DFT-r2SCAN run on Sc₅Sb₄S (No. 71) finished: theoretical band gap E_g = 0.0 eV
HISS+SOC run on Ta₂Re₂W₃ (No. 8) finished: electronic DOS in a window of about ±0.4 eV centered on the Fermi energy = 0.292 states/eV per atom
DFT-HSE06 run on KGaPo₂ (No. 140), (101)-oriented surface, film 11.0 angstroms in thickness finished: surface energy γ = 0.2 J m-2
r2SCAN+rVV10 run on LaPdAl11 (P-1), neutral Al vacancy (next to 10 Al), 26-atom cell, from the pure elements finished: E_f = 0.3 eV
DFT-PBEsol run on Hf2Zr2Ir2CoNi (P-4m2) finished: electronic DOS in a window of about ±0.4 eV centered on the Fermi energy = 0.911 states/eV per atom, spin polarization near E_F = -6.82 %, highest spin moment of any atom = 0.862 μB, formation energy referenced to the F4̄3m phases of HfZrIrCo and HfZrIrNi = 2.181 meV/atom
DFT-r2SCAN run on Nb₂Co₇ (No. 12), (001)-oriented surface, film 11.7 angstroms in thickness (remark: doubtful) finished: vacuum work function = 4.7 eV
DFT-r2SCAN run on Ba₂MgPd₄In₃ (No. 21) finished: lattice constant a = 6.744 Å, lattice constant b = 6.777 Å, unit-cell parameter c = 10.74 Å
DFT-r2SCAN run on Pb₆S₅Te (No. 12), (010)-oriented surface, film 12.8 angstroms in thickness finished: conduction band minimum below the vacuum level = 3.2 eV
r2SCAN+rVV10 run on Hf₂CuIn (No. 139), (100)-oriented surface, film 11.0 angstroms in thickness (remark: doubtful: it includes the strain energy of another functional's geometry) finished: surface energy γ = 2.0 J m-2
DFT-PBEsol run on MnFe₅ (No. 191) (remark: doubtful: the cell and its end members may not have kept one structure) finished: mixing enthalpy (reference states: Fe and Mn, both in space group P6/mmm) = 5.499 meV/atom
DFT-HSE06 run on Hf3Zr3CN5 (Pmm2), neutral Hf vacancy (site 2 of 3), 24-atom cell finished: electronic DOS in a window of about ±0.4 eV centered on the Fermi energy = 0.213 states/eV per atom
PET-MAD-S 1.6 (machine-learned potential) run on NaCdP (No. 216) finished: cell volume per atom = 22 A^3/atom